formula, theory, remark, energy change on segregation from the lowest-energy site in bulk Al (negative if energetically favourable) [eV]
copper grain-boundary diffusion along the CSL Σ5 (310)[001] symmetric tilt boundary in face-centred cubic aluminum, RPBE, the same calculation in r2SCAN missed its lab check, -0.34